{"compound": "gas-phase reaction Hf(CH3O)(MeCp)2(CH3) + cyclo[OSiH2OSiH2] → Hf(OSiH2OSiH2OCH3)(MeCp)2(CH3)", "system": "second reactant: a molecular model of a siloxane ring of two Si; surface modeled: silica", "method": "transition-state theory with Eckart tunneling on r2SCAN-D4//ωB97X-D3(BJ)", "remark": "not checked against measurements; in ωB97M-V at 300 °C it's limited by collisions, so only an upper bound; overstated, as the saddle lies below the reactants", "common logarithm of the high-pressure limiting rate coefficient in cm³ molecule⁻¹ s⁻¹ at 100 °C": -9.6, "common logarithm of the high-pressure limiting rate coefficient in cm³ molecule⁻¹ s⁻¹ at 200 °C": -9.5, "common logarithm of the high-pressure limiting rate coefficient in cm³ molecule⁻¹ s⁻¹ at 300 °C": -9.6, "common logarithm of the high-pressure limiting rate coefficient in cm³ molecule⁻¹ s⁻¹ at 400 °C": -10.2}
{"compound": "sinoite (disilicon dinitride oxide)", "system": "O vacancy, total magnetic moment 1 μB for q = -1 and 0 μB for q = -2", "method": "DD-r2SCAN + one-dimensional multiphonon theory with HSE06 coupling", "remark": "a lower electronic state was found; depends on where the coupling is taken; such values missed their lab check badly, and real capture can be far faster", "electron capture cross-section σn at 300 K via direct multiphonon emission, defect charge q = -1 before capture [cm²]": 1.4e-20}
{"compound": "rutile titanium(IV) oxide", "space_group": "P4_2/mnm", "system": "complex of an interstitial H atom and an interstitial H atom, charge 0, spin 1, about C1 symmetry, nucleus: O with 3 Ti at 1.87 to 2.03 Å, 5.85 Å from the atom with the most spin", "method": "r2SCAN on HSE06 geometries", "remark": "in a test radical the isotropic part was over 25% off the all-electron value", "isotropic ¹⁷O hyperfine constant A_iso [MHz]": 1.84, "uniaxial hyperfine constant b of the oxygen-17 nucleus (A∥ = a + 2b) [MHz]": -0.99}
{"compound": "Cl-adsorbed Cu(111) (θ = 13.7 Cl/nm², initially adsorbate-free surface)", "system": "reaction HCl(g) → Cl(surface) + 1/2 H2(g), in-plane supercell area: 0.66 nm2", "method": "RPBE//r2SCAN+rVV10", "remark": "r2SCAN+rVV10 missed its lab check; a rebuilt layer, which a real surface needn't reach", "avg. reaction energy, zero to current coverage [eV]": -0.12}
{"compound": "Co(iPr-dad)2 adsorbed on Al/Co-terminated CoAl(110)", "system": "iPr-dad: 1,4-diisopropyl-1,4-diazabutadiene", "method": "detailed balance with unit sticking on rev-vdW-DF2", "remark": "this method missed its lab check on binding energies", "log10 of the thermal desorption rate constant k_des in s⁻¹ at 200 °C": 0.7, "log10 of the thermal desorption rate constant k_des in s⁻¹ at 300 °C": 4.6, "log10 of the thermal desorption rate constant k_des in s⁻¹ at 400 °C": 7.3}
{"compound": "amorphous InGaZnO_x (In/Ga/Zn molar ratio 4/1/1)", "system": "In atom (bonded to 5 O at 2.01 to 2.25 Å), pristine structure from quench run 1", "method": "r2SCAN with semicore states", "remark": "such values missed their lab check, which had only other elements; a learned potential made the glass; the sign means little, as η is near 1", "indium-115 quadrupolar coupling C_Q [MHz]": 358}
{"compound": "amorphous Ga-Zn oxide (Ga:Zn = 1:2)", "system": "O atom (bonded to 2 Ga and 2 Zn; 3.36 Å from the defect) at an O vacancy (charge +2; the missing O was bonded to 2 Ga and 2 Zn; nearest metals Zn at 1.6 Å, Zn at 2.1 Å, Ga at 2.4 Å, Ga at 2.9 Å and Zn at 3.1 Å)", "method": "r²SCAN", "remark": "not checked against measurements; a learned potential made the glass; includes a lasting rearrangement of the glass; without the cell's charged background, about 0.2 eV higher per unit of positive charge; with the core hole its sign may differ", "initial-state O 1s binding energy relative to the average for oxygen in the defect-free film [eV]": -0.06, "initial-state chemical shift of the O 1s XPS binding energy from the same atom's defect-free value [eV]": -0.26}
{"compound": "hydroxyl-covered monoclinic HfO2(-111) with OH densities of 2.3 nm⁻² (terminal) and 2.3 nm⁻² (bridging)", "system": "Hf atom (in C9H24HfN3O3; bonded to 3 N, and to 2 O of the surface) of the adsorbed product of the step O-Hf(NEtMe)3* + O3 → O-Hf(NEtMe)2(NMeCHMe-OOOH)* (earlier: Hf(NEtMe)4 binds at O-H and loses NEtMe as HNEtMe), surface coverage 0.76 nm⁻²", "method": "r2SCAN on r2SCAN+rVV10 geometries", "remark": "the product may have lower forms", "Q_Bader of Hf (ground state) [e]": 2.43, "Bader atomic charge q(Hf) in the core-hole final state, hole charge counted [e]": 2.47, "adsorbate Bader electron gain in the core-hole state (overstates charge transfer)": 0.38}
{"compound": "reduced-density amorphous InGaZnO4 (ρ = 5.24 g cm⁻³)", "system": "Zn atom (bonded to 4 O; 2.77 Å from the defect) at interstitial H (charge -1; as a hydroxyl; nearest metals In at 2.5 Å, In at 2.7 Å, Zn at 2.8 Å, In at 2.8 Å and In at 3.1 Å)", "method": "HSE06 on r2SCAN geometries", "remark": "such values missed their lab check; a learned potential made the glass; metals trap two of the electrons, and in HSE06 such forms are almost never as stable as charge +1; includes a lasting rearrangement of the glass; the sign means little, as η is near 1", "⁶⁷Zn NMR quadrupolar coupling parameter C_Q [MHz]": -27.1}
{"compound": "bare (111)-oriented rhodium surface", "system": "O atom (in OS; bonded to S) of reacted SOCl2 (split into OS (on Rh) and 2 × Cl (on Rh)), surface coverage 1.01 nm⁻²", "method": "PBEsol ΔSCF on r2SCAN+rVV10 geometries", "remark": "other products may be lower", "O 1s XPS peak position on a Fermi-referenced binding-energy scale calibrated with one measured line [eV]": 530.03}
{"compound": "polar orthorhombic (Pca21) Hf0.5Zr0.5O2 with Yb on 12.5% of the cation sites and compensating vacancies on 3.12% of the O sites", "system": "stress-free, one quasi-random Hf14Zr14Yb4O62 cell", "method": "r²SCAN", "remark": "not checked against measurements", "a lattice parameter [Å]": 5.263, "cell length b [Å]": 5.081, "lattice constant c [Å]": 5.129}
{"compound": "nickel monoaluminide (NiAl)", "space_group": "Pm-3m", "system": "Ru substituting for Ni at the (112) antiphase boundary, R = 1/2[11-1]", "method": "RPBE on r2SCAN geometries", "remark": "not checked against measurements", "segregation energy at the site closest to the fault plane (negative = bound) [eV]": 0.090, "minimum segregation energy among sites near the fault, negative if attractive [eV]": -0.073}
{"compound": "gas-phase dissociative electron attachment e⁻ + FeCpH → FeCp + H⁻", "method": "CCSD(T)//ωB97X-D3(BJ)", "remark": "not checked against measurements; a ground state's spin is unsure", "minimum energy thermochemically required for the reaction at 0 K [eV]": 2.41}
{"compound": "elemental silicon (Si)", "space_group": "Fd-3m", "system": "potassium interstitial at the 90° Shockley partial, Burgers vector 1/6⟨112⟩, line along ⟨110⟩, glide plane (111), core structure: glide set, with the double-period reconstruction, one defect per 15.4 Å of line", "method": "r²SCAN", "distance between K and its closest neighboring atom at the core, charge +1 [Å]": 2.77, "q_Löwdin(K) at the dislocation core, defect charge q = +1 [e]": 0.83, "core-centre distance of the minimum-energy site, charge +1 [Å]": 1.9, "excess Voronoi volume, in the undecorated dislocation core, of the lowest-energy site for defect charge +1 [%]": 3.4}
{"compound": "gas-phase dissociative electron attachment e⁻ + Si(nPr)Cl2 → Si(nPr)Cl + Cl⁻", "method": "PBE0-D3(BJ)//ωB97X-D3(BJ)", "remark": "not checked against measurements", "minimum energy thermochemically required for the reaction at 0 K [eV]": 0.05}
{"compound": "β-Si3N4(0001) surface with 6.0 NH2 and 6.0 NH groups per nm²", "system": "surface N atom (bonded to 2 H and Si, and to Zr of the adsorbate; donating an H bond to N; 0.1 Å above the adsorbate-free surface's top heavy atom; one of 3 alike) beside the adsorbed product of the step N-ZrCl3* + NH3 → N-ZrCl2(NH2)* + HCl (earlier: ZrCl4 binds at N-H and loses Cl as HCl), surface coverage 0.67 nm⁻²", "method": "r2SCAN ΔSCF on r2SCAN+rVV10 geometries", "remark": "its lab check passed, but had no case like this; the product may have lower forms", "BE(N 1s) relative to E_vac of the surface prior to adsorption (single-line experimental calibration) [eV]": 402.17, "N 1s relative binding energy (substrate line set to zero) [eV]": 1.75, "initial-state N 1s chemical shift referenced to the substrate signal [eV]": 1.10, "N 1s final-state shift vs. the substrate line [eV]": 0.65}